Crystal; Case; Functional; Remark; Enthalpy relative to the separated reactants at 298 K [kJ mol⁻¹]
reactant complex of the gas-phase ligand exchange TaH3Cp2 + Zn(C2H5)2 → TaH2(C2H5)Cp2 + ZnH(C2H5); singlet; PBE0-D3(BJ)//ωB97X-D3(BJ); not checked against measurements; -50.6
reactant complex of the gas-phase oxidative addition Cu(hfac) + CH3CH2I → Cu(C2H5)(hfac)I; "singlet; hfac: hexafluoroacetylacetonate"; r²SCAN-D4//ωB97X-D3(BJ); not checked against measurements; -124.8
gas-phase ligand-exchange intermediate (reactants Ta(CH3)F4 + Al(CH3)3, products Ta(CH3)2F3 + Al(CH3)2F); singlet, with both the old and the new bonds; ωB97M-V//ωB97X-D3(BJ); not checked against measurements; -86.6
post-reaction adduct of the gas-phase exchange reaction YCl3 + Al(N(CH3)2)3 → Y(N(CH3)2)Cl2 + Al(N(CH3)2)2Cl; singlet; r²SCAN-D4//ωB97X-D3(BJ); not checked against measurements; -224.6
an intermediate of the gas-phase ligand exchange Co(CH2CHCH2)(CO)3 + SiCl4 → CoCl(CO)3 + SiCl3CH2CHCH2; singlet, whose only reacting bonds are the old Co-C and the new Co-Cl; PBE0-D3(BJ)//ωB97X-D3(BJ); not checked against measurements; 126.2
reactant complex of the gas-phase protolysis Ta((CH3)3CN)(N(CH3)2)3 + CH3CH(CH3)OH → Ta(CH3CH(CH3)O)((CH3)3CN)(N(CH3)2)2 + HN(CH3)2; singlet; PW6B95-D3(BJ)//ωB97X-D3(BJ); not checked against measurements; -34.3
an intermediate of the gas-phase ligand exchange Ru(acac)2(CO)2 + AlCl3 → Ru(acac)Cl(CO)2 + Al(acac)Cl2; "singlet, with both the old and the new bonds; acac: acetylacetonate"; PBE0-D3(BJ)//ωB97X-D3(BJ); not checked against measurements; -151.4
pre-reactive complex for the protonolysis reaction WBr5 + CH3SH → W(CH3S)Br4 + HBr in the gas phase; doublet; r²SCAN-D4//ωB97X-D3(BJ); "not checked against measurements; strong spin-orbit coupling is left out"; -67.7
pre-reactive complex for the oxidative addition reaction MoCl4 + H2S → MoH(SH)Cl4 in the gas phase; triplet; PBE0-D3(BJ)//ωB97X-D3(BJ); not checked against measurements; -50.3
reactant complex of the gas-phase reaction Ru(C2H5)Cp(CO)2 + Si(CH3)(OSiH3)3 → Ru(C2H5)(CH3)(CO)2 + Si(OSiH3)3(cyclo[CHCHCHCHCH]); "singlet; second reactant: a molecular model of a methyl; surface modeled: a low-k organosilicate"; PBE0-D3(BJ)//ωB97X-D3(BJ); not checked against measurements; -26.3
reaction intermediate for the protolytic cleavage MoOCl3 + N2H4 → MoO(NH2NH)Cl2 + HCl (gas phase); doublet, whose only reacting bonds are the old H-N and the new Mo-N, off the path; PBE0-D3(BJ)//ωB97X-D3(BJ); not checked against measurements; -45.6
product complex for the gas-phase ligand-exchange reaction Pt(CH2CHCH2)2 + SiCl(CH3)3 → Pt(CH2CHCH2)Cl + Si(CH2CHCH2)(CH3)3; singlet; PW6B95-D3(BJ)//ωB97X-D3(BJ); not checked against measurements; -9.1